Computed values

CsZnCoTe3 in C2221 by r2SCAN+rVV10 → shear modulus 5 GPa, Young's modulus 15 GPa
RhCu3H in Imma by DFT (r2SCAN) → shear modulus 60 GPa, Young's modulus 161 GPa
Sc6PtCu26Al3 in P-4m2 by DFT (r2SCAN) → shear modulus 59 GPa, Young's modulus 156 GPa
Sr2MgRuSi2 in P4/nmm by DFT (r2SCAN) → shear modulus 39 GPa, Young's modulus 93 GPa
T2-MgAl2C2 by r2SCAN+rVV10 → shear modulus 103 GPa, Young's modulus 249 GPa
LaBN2 in R-3c by r2SCAN+rVV10 → shear modulus 56 GPa, Young's modulus 148 GPa
LaMoO4 in P2_1/c by r2SCAN+U → shear modulus 53 GPa, Young's modulus 139 GPa
barium platinate (BaPtO3) in Pm-3m by DFT (r2SCAN) → shear modulus 72 GPa, Young's modulus 188 GPa
Be3Al4O9 in P-1 by DFT (r2SCAN) → shear modulus 137 GPa, Young's modulus 336 GPa
hafnium ditelluride (HfTe2) in P6_3mc by r2SCAN+D4 → shear modulus 15 GPa, Young's modulus 37 GPa
Ni2Cu4Sn5 in C2/c by DFT (LDA) → shear modulus 54 GPa, Young's modulus 141 GPa
Mn2InSbO6 in R3 by r2SCAN+U → shear modulus 71 GPa, Young's modulus 187 GPa
HgMo2Te4 in P-6m2 by r2SCAN+rVV10 → shear modulus 20 GPa, Young's modulus 51 GPa
KGaPo2 in I4/mcm by DFT (r2SCAN) → shear modulus 11 GPa, Young's modulus 29 GPa
CaLaGaHfO6 in Pc by DFT (r2SCAN) → shear modulus 86 GPa, Young's modulus 223 GPa
InAl4N5 in I-4 by DFT (r2SCAN) → shear modulus 112 GPa, Young's modulus 283 GPa